DFT results

At the WC level, Y2Cu2Te in P-6m2, No. 187 shows a density of states within about 0.2 eV of the Fermi level of 0.626 states/eV per atom.
According to HSE06, FePd2Cu in P4/mmm, No. 123 (-0.75% uniaxial strain along [001]) (remark: doubtful: the cells may be in different spin or electronic states, so their differences needn't come from the stated change) has a lowest optical phonon at the zone centre (negative if imaginary) of 88.59 cm⁻¹.